Computed values

As measured, PtMn (P4/mmm) has an ordered moment of 4.3 μB (for Mn, atomically ordered). DFT (LDA) predicts that PtMn [P4/mmm] (remark: not the ground state) has an electronic density of states near the Fermi level (within about 0.2 eV) of 0.625 states/eV per atom, a Fermi velocity averaged over the Fermi surface of 4.611 10⁵ m/s, a spin polarisation near the Fermi level of -28.34 % and a maximum site-projected spin moment of 3.711 μB. DFT (PBEsol) predicts that the GeBiTe2 (11-20) surface [No. 166] (6.2-Å-thick slab) (remark: doubtful) has an electronic density of states near the Fermi level (within about 0.2 eV) of 0.541 states/eV per atom. DFT (PBEsol) gives the (11-20) surface of TaWN2 [P-6m2] (7.2 Å film) an electronic density of states near the Fermi level (within about 0.2 eV) of 0.441 states/eV per atom. DFT (r2SCAN) predicts that nickeline (NiAs) [P63/mmc] has an electronic density of states near the Fermi level (within about 0.2 eV) of 0.476 states/eV per atom and a Fermi velocity averaged over the Fermi surface of 6.529 10⁵ m/s.